Computed values

Q: What does r2SCAN+rVV10 give for the (110) surface of Hf5CoZn4 [P4/mmm] (9.1 Å film)?
A: The N(E) within ~0.2 eV of EF is 0.792 states/eV per atom.

Task: estimate the GGA-PBEsol result for a (100) slab of tetragonal La₄In₂O [I4/mmm, tetragonal] (film thickness 4.9 Å).
Answer: N(E) within ~0.2 eV of EF 0.795 states/eV per atom

Task: estimate the GGA-PBEsol result for a (110) slab of cubic IrCo₂Ga [F4̄3m, cubic] (film thickness 6.2 Å).
Answer: N(E) within ~0.2 eV of EF 1.368 states/eV per atom, spin polarisation near the Fermi level -68.11 % and maximum spin magnetic moment on a single atom 1.919 μ_B

Q: What does HSE give for tetragonal IrPd₂Zn₅ [I4/mmm, tetragonal]?
A: The N(E) within ~0.2 eV of EF is 0.202 states/eV per atom.